Calculated properties

At the r2SCAN+rVV10 level, a bilayer of ZrSSe (Se-Zr-S from the bottom) on GaSe with its upper layer shifted 5/6 of the cell's long diagonal from AbbA AcB stacking (sites lettered from the bottom, anions in capitals, strained to a common lattice, AbbA BaC is at 1/3) (remark: not checked against measurements) shows a relative stacking energy (AbbA BaC set to zero) of 35.45 meV per unit cell, a vdW gap d_vdW (atomic plane to atomic plane) of 3.545 Å and a potential step ΔV (upper minus lower vacuum) of -46.7 mV.
According to rev-vdW-DF2, an antiparallel bilayer of CdI₂-structured ZnCl₂ atop GaS in the AbbA AcB stacking order (sites lettered from the bottom, anions in capitals, strained to a common lattice) (remark: not checked against measurements) has a relative stacking energy (AbbA BaC set to zero) of 51.64 meV per unit cell, a vdW gap d_vdW (atomic plane to atomic plane) of 3.673 Å and a potential step ΔV (upper minus lower vacuum) of 32.6 mV.
At the HSE06-D3(BJ) on r2SCAN+rVV10 geometries level, a bilayer of SnSSe (S-Sn-Se from the bottom) on GaSe midway between AbbA BaC and AbbA CbA stacking (sites lettered from the bottom, anions in capitals, strained to a common lattice) (remark: not checked against measurements; sensitive to the layer spacing, which this method didn't relax) shows a relative stacking energy (AbbA BaC set to zero) of 20.58 meV per unit cell.